DFT results

rev-vdW-DF2 gives the reaction CCCHCHCC* → CHCHCC* + C2* on Si/Ti-terminated C54-TiSi2(131) (axes a < b < c) (remark: this method missed its lab check; the saddle has no imaginary mode on a rigid slab; a much lower path may exist; the saddle is mainly another motion than the bond's breaking) an ETS − EIS, with the adsorbed reactant as initial state of 1.74 eV.
transition-state theory on ωB97M-V//r2SCAN+rVV10 gives H2 adsorbed on AlN(0001), with NH2 on three in four of the top Al atoms and NH3 on the rest, carrying the product of N-H* + Mo(NtBu)2(NMe2)2 → N-Mo(NtBu)2(NMe2)* + HNMe2 (1.00 nm² slab cell, gas phase at 10 Pa) (remark: not checked against measurements; the polar slab has an unscreened field; the precursor's own reaction is doubtful) a log₁₀ of the equilibrium fractional surface coverage of the undissociated molecule at 250 °C, reactions excluded of -6.1.
HSE06 ΔSCF on r2SCAN+rVV10 geometries gives a Hf atom (in C8H21HfN2O2; bonded to O and 2 N, and to 2 O of the surface) of the adsorbed product of the step O-Hf(NEtMe)3* + glycol → O-Hf(NEtMe)2(OCH2CH2OH)* + HNEtMe (earlier: Hf(NEtMe)4 binds at O-H and loses NEtMe as HNEtMe) on α-cristobalite SiO2(101) surface with 4.9 single silanol groups per nm² (adsorption density 0.61 nm⁻²) (remark: not checked against measurements; the product may have lower forms; less sure for a transition metal in a compound) a ΔBE(Hf 4f7/2) vs. Hf bonded to 4 N in Hf(NEtMe)4(g) of 1.28 eV.
r2SCAN ΔSCF on r2SCAN+rVV10 geometries predicts that a surface Ga atom (bonded to 3 O, and to Cl of the adsorbate; 1.9 Å below the adsorbate-free surface's top heavy atom) beside reacted SiH2Cl2 (split into ClH2Si (on O and Zn) and Cl (on Ga)) on InGaZnO4 (amorphous, bare surface) (adsorption density 0.86 nm⁻²) (remark: its lab check passed, but had no case like this; one small patch, and a learned potential made the glass; its calibration, in a metal, may not carry over; other products may be lower) has a binding energy Eb of the gallium 2p3/2 level with respect to the vacuum level of the surface without adsorbates (calibrated to one measured line) of 1123.33 eV.
rev-vdW-DF2 gives Pd incorporated at one Si lattice site in the surface plane of NiSi(111) with mixed Ni–Si termination (axis convention b < a < c) (remark: this method missed its lab check on pure metals) a ΔE_sub (Pd from Pd(s), Si to Si(s)) of 0.68 eV and a segregation energy relative to the equivalent site 4.9 Å below the surface (negative if this site is favored) of -0.66 eV.
r2SCAN + T-matrix and Boltzmann transport gives a Sb dopant on a Si site in 4H-SiC (4H polytype, Si(h) site, q = +1, no phonon-carrier scattering, directionally averaged) (remark: this method missed its lab check on dopants that give free carriers; the defect's scattering is probably a little low; rough, as it's largely extrapolated to long waves) a κL at 300 K with 1 × 10²¹ defects/cm³ of 59.0 W/mK.
ωB97M-V//ωB97X-D3(BJ) predicts that gaseous TiFCl (name: chlorofluorotitanium) has an energy of the optimised cation relative to the vertically ionised molecule of -0.25 eV.
HSE06 + Boltzmann transport with a constant relaxation time gives Pb in Fm-3m (r2SCAN structure) (remark: the same calculation in r2SCAN missed its lab check on Hall coefficients for a constant mean free path; the mean Hall coefficient's sign depends on the scattering that is assumed) an initial slope dρ_H/dB of the ordinary Hall resistivity at 295 K (negative if electron-like) of -0.173 ×10⁻¹⁰ m³/C.
ωB97M-V without VV10//ωB97X-D3(BJ) predicts that gaseous Ti(vinyl)Cl3 (name: trichloro(vinyl)titanium) (remark: not checked against measurements) has a mean static electronic polarizability volume α′ of 15.8 Å³.
r2SCAN ΔSCF on HSE06 geometries gives the mean line of the regular Hf atoms inside the orthorhombic Hf0.5Zr0.5O2 in a stack of amorphous SiO2 with an orthorhombic Hf0.5Zr0.5O2(100) overlayer (remark: one small model of the interface; the alloy is an ordered stand-in) a difference of the Hf 4f binding energy from that of gaseous HfF4 (the solid's counted from the valence band maximum of orthorhombic Hf0.5Zr0.5O2, and the gas's from the vacuum level) of -10.88 eV.
RPBE//r2SCAN+rVV10 gives the reaction Mo(C6H6)2 → C12H11Mo* + H* (by C-H scission) on bare molybdenum(110) (surface cell area 1.12 nm²) (remark: not checked against measurements; a structure isn't fully relaxed) a reaction energy with the products still adsorbed and the surface annealed, referenced to the separated reactants of -1.33 eV.
rev-vdW-DF2//r2SCAN+rVV10 predicts that the reaction Cl(g) → Cl(surface) on initially unpassivated, dimerized germanium (100) in the buckled p(2×2) structure, after adsorbing 6.3 chlorine atoms per nm² (1.28 nm² supercell) (remark: r2SCAN+rVV10 missed its lab check on metals) has an avg. reaction energy, zero to current coverage of -3.37 eV.
RPBE//rev-vdW-DF2 gives the reaction IrO(EtCp)* → Ir(EtCp)* + O* on Ir(111) an ETS − EIS, with the adsorbed reactant as initial state of 0.06 eV.
r2SCAN+rVV10//rev-vdW-DF2 predicts that the splitting of cyclo[C(CH2CH3)(SiI2)CHCHCHCH] into cyclo[C(CH2CH3)(SiI)CHCHCHCH] and atomic iodine on silicon-terminated IrSi(011) (all species adsorbed, axes b < a < c) (remark: the same calculation in rev-vdW-DF2 missed its lab check) has an ETS − EIS, with the adsorbed reactant as initial state of 0.19 eV.
PBEsol on r2SCAN geometries gives the model's 4 Hf atoms bonded to five O and one Ti in the monoclinic HfO2(001) in a stack of metal-insulator-metal stack of monoclinic (001) HfO2 with (111) TiN electrodes (remark: atoms' shifts narrowly missed their lab check; one small model of the interface; the shift's zero is unsure by a few tenths of an eV; the frozen core made Hf's shifts 21% too large in test molecules) an average initial-state Hf 4f core-level shift relative to the mean binding energy 3–5.5 Å from the metal in monoclinic HfO2(001) of -0.53 eV, a lower end of the range of initial-state Hf 4f binding-energy shifts, relative to the line averaged over the region of monoclinic HfO2(001) lying 3 to 5.5 Å from the metal of -1.06 eV and a max. initial-state Hf 4f BE shift vs. the mean line in m-HfO2(001) 3–5.5 Å from the metal of -0.27 eV.
a collision-limit estimate on ωB97M-V//PBE0-D3(BJ) gives the gas-phase reaction GeCl3(NH2) → GeCl3 + NH2 (remark: not checked against measurements) a log10 of an upper bound on the high-pressure rate constant in s⁻¹ at 200 °C of -20.1, a log10 of an upper bound on the high-pressure rate constant in s⁻¹ at 300 °C of -13.5 and a log10 of an upper bound on the high-pressure rate constant in s⁻¹ at 400 °C of -8.8.
HSE06 ΔSCF on r2SCAN+rVV10 geometries gives a C atom (bonded to 3 H and N; the lower in binding energy of 2 such) of gaseous N,N'-dimethylacetamidine (HMe-amd) (isolated molecular species) a binding energy Eb of the carbon 1s level with respect to the vacuum level on a scale anchored to one measured peak of 290.88 eV and a C 1s chemical shift referenced to the carbon atom bonded to 4 H in the free CH4 molecule of 0.04 eV.
PBE0-D3(BJ)//ωB97X-D3(BJ) gives the gas-phase dissociative electron attachment e⁻ + MoF2Cl → MoFCl⁻ + F (remark: not checked against measurements) a thermochemical threshold at 0 K of 3.32 eV.
r2SCAN+rVV10 predicts that the reaction Si-H + H2O → Si-OH + H2 of one molecule with one Si-H bond in a-Si:H with C_H = 10 at.% (simulation cell: H12Si108) (at one 1.49 Å bond picked as typical, with the attacked Si bonded to H at 1.49, H at 1.49, Si at 2.30 and Si at 2.30 Å, and the leaving H to 1 Si, before the molecule comes) (remark: a learned potential made the glass) has a Bader charge on Si at the site of attack of 1.36 e and a net Bader charge on the departing H of -0.63 e.
a collision-limit estimate on ωB97M-V//PBE0-D3(BJ) predicts that the gas-phase reaction [ZnHBr]2 → 2 ZnHBr (remark: not checked against measurements) has a log10 of an upper bound on the high-pressure rate constant in s⁻¹ at 200 °C of 8.9, a log10 of an upper bound on the high-pressure rate constant in s⁻¹ at 300 °C of 10.2 and a log10 of an upper bound on the high-pressure rate constant in s⁻¹ at 400 °C of 11.1.
HSE06 on r2SCAN geometries gives an O atom (of a hydroxyl; neighbours In at 2.24 Å (which has 6 O), In at 2.40 Å (6 O), In at 2.44 Å (6 O); H at 0.967 Å; 0.97 Å from the defect) at an O vacancy holding two H (charge +2; as one H on metal and a hydroxyl; the missing O was bonded to 4 In; nearest metals In at 2.1 Å, In at 2.2 Å, In at 2.3 Å, In at 2.3 Å and In at 3.4 Å) in amorphous In-Ga-Zn oxide (In:Ga:Zn = 10:1:1) (remark: such values missed their lab check; a learned potential made the glass) a C_Q (e²qQ/h) of ¹⁷O of -6.40 MHz and a quadrupolar asymmetry parameter ηQ of 0.83.
rev-vdW-DF2 gives the band of the twist of SiH2 bonded to C and Si (mixed with the rock of CH3 bonded to Si; bend of SiH bonded to three Si; one mode per cell) at the reacting site after the step SiH3CH3(g) → SiH2CH3* + H* (at two bonded surface atoms (bare Si and bare Si)) on Si(110) surface with all other sites capped by H (1.3 nm² surface cell) (remark: not checked against measurements; the product may have lower forms) a surface-normal component of the infrared intensity per cell of 1.2 km/mol.
a mean-field microkinetic model on r2SCAN+rVV10//rev-vdW-DF2 (worse than guessing on published processes) gives thermal ALD of ruthenium on Ru(0001) with RuCp(CO)2Et as the precursor and H2O as the co-reactant (doses: 10 Pa for 2 s then 100 Pa for 10 s, with 5 s purges) (remark: this model missed its lab check; the model has no sink for the precursor's carbon, so any that stays limits growth) a lower bound of the atomic layer deposition temperature window, scanned over 50–400 °C of 375 °C.
LDA predicts that B3-type GaN with cation-site occupancies of 8.33% Mg and 8.33% Hf (fully relaxed, single Ga40Mg4Hf4N48 SQS) (remark: not checked against measurements) has a cell length a of 4.509 Å.
ωB97M-V/C-PCM//B3LYP-D4 gives the HF-induced Si-Si cleavage of the SiGe model cluster SiH2(OH)-Si(GeH3)3 in water (explicit solvation by 3 further H2O, 1 mol dm⁻³ etchant, by an associative mechanism) (remark: this method missed its lab check) a maximum Gibbs energy rise from the reactants or any minimum to a later transition state at 25 °C of 72.8 kJ mol⁻¹ and a log₁₀(k_TST/s⁻¹) per bond (25 °C, [etchant] = 1 M) of 0.0.
r2SCAN predicts that an O atom (bonded to 2 In and 1 Ga; 3.73 Å from the defect) at an O vacancy holding one H (charge -1; as H on metal; the missing O was bonded to 2 In and 1 Ga; nearest metals Ga at 1.9 Å, In at 2.2 Å, In at 2.5 Å, In at 3.5 Å and In at 3.7 Å) in amorphous In-Ga-Zn oxide (In:Ga:Zn = 3:1:1) (remark: such values missed their lab check; a learned potential made the glass; it may ionize in a larger cell; metals trap two of the electrons, and in HSE06 such forms are almost never as stable as charge +1) has a C_Q (e²qQ/h) of ¹⁷O of 5.17 MHz and a quadrupolar asymmetry parameter ηQ of 0.38.
r2SCAN+rVV10 gives O3 adsorbed on β-Si3N4(0001) carrying 6.0 F atoms and 6.0 NH groups per square nanometre (undissociated, 0.67 molecules/nm²) (remark: the gap nearly closes, so it's sensitive to the cell and method) a surface preparation energy (distortion to the adsorption geometry) of 0.01 eV, a molecular deformation energy on adsorption of 0.00 eV, an interaction energy between the deformed adsorbate and the deformed surface of -0.36 eV, a nonlocal dispersion contribution to the adsorption energy of -0.15 eV, a change in vibrational zero-point energy (ZPE) due to adsorption of 0.02 eV and a highest harmonic wavenumber of the adsorbate of 1175 cm⁻¹.
HSE06 predicts that oxygen interstitial defect in a-Ga-Zn-O, Ga/Zn = 2/1 (where the defect of charge 0 is a peroxide species, first O coordinated to Ga at 1.90 Å and Zn at 2.15 and 2.31 Å, second to Zn at 2.01 and 2.04 Å) (remark: a learned potential made the glass; not checked against measurements, and a related check on crystals missed; one site in one model) has a (2-/0) CTL above the VBM of 1.50 eV.
HSE06-D3//r2SCAN+rVV10 gives ClF3* on m-HfO2(001) fluorinated with 7.6 bridging F per nm² (coverage 0.95 per nm², reacted: split into F2Cl (on O) and F (on Hf), 1 Cl-F bond opened) (remark: not checked against measurements; one of several forms of this termination; the surface is metastable, as it has a lower form; other products may be lower) a ΔE_ads, reactive, from the gas phase (exothermic < 0) of -1.63 eV.
r2SCAN predicts that amorphous In-Ga-Zn oxide (In:Ga:Zn = 4:2:3) (remark: a learned potential made the glass) has a fraction of O with CN = 2 of 0 %, a fraction of O with CN = 3 of 43 %, a fraction of O with CN = 4 of 57 % and a fraction of O with CN = 5 of 0 %.
rev-vdW-DF2//r2SCAN+rVV10 predicts that HNEtMe adsorbed on Si0.5Ge0.5(100)-(2×1), with one H on each dimer atom (undissociated, 0.82 molecules/nm²) (remark: not checked against measurements; one random arrangement of the alloy) has an adsorption energy (negative if bound) of -0.34 eV.
RPBE predicts that P substituting for Ti at the coincidence interface of C54 TiSi2(001) with Ti-terminated TiN(111) (solute density one per 1.38 nm², 7:19 coincidence cell, 4.2° rotation, TiN strained by -3.1% and -3.6%, cell setting with a shortest and c longest) (remark: the same calculation in r2SCAN missed its lab check; an idealized interface, with no sites tried inside the TiN; the host has moments that may be an artifact; the interface was relaxed in a higher electronic state; the conductor would break within itself first) has a ΔW_sep per solute atom (Rice-Wang), solute on the TiSi2 fracture surface, negative for embrittlement of -1.14 eV.